Simulation summary

| formula | space group | case | theory | surface energy [J/m2] |
|---|---|---|---|---|
| Y₂Ni₄GaSi₃ | P4̄m2 | (100) slab, without spin polarization | DFT-r2SCAN | 1.76 |
| LaYO3 | Ibca | (111) surface | DFT-r2SCAN | 0.84 |
| Y₂B₄C | Pbam | (401) slab | DFT-r2SCAN | 1.79 |
| Co₃Al₂B₂ | Cmmm | (061) slab | DFT-r2SCAN | 1.78 |
| ZrW₇ | P4/mmm | (312) slab | DFT-r2SCAN | 3.40 |
| AgCuHgSiSe₄ | I4̄ | (102) slab | DFT-r2SCAN | 0.34 |
| V8Ni | I4/mmm | (100) surface, no spin | DFT-r2SCAN | 2.84 |
| Fe₂Ni₅Ga | Fmmm | (001) slab | DFT-r2SCAN | 2.21 |